Calculated properties

Au$_{7}$Sb$_{3}$ (P$\bar{1}$, no. 2), neutral Sb monovacancy (VSb) (8-fold site), 30 atoms/cell by DFT-PBEsol → average outward relaxation of the first-neighbor shell around the defect -0.106 angstrom, greatest distance moved by any host atom 0.401 angstrom